First-principles data

a learned potential, on a structure that it relaxed and DFT didn't run on full-Heusler Ru2VGe, partner: Cu(001), face: (1 0 0) finished: work of adhesion to Cu(001) by a learned potential, on a structure that it relaxed and DFT didn't = 3.68 J/m², wetting ratio with Cu(001) by a learned potential, on a structure that it relaxed and DFT didn't = 0.97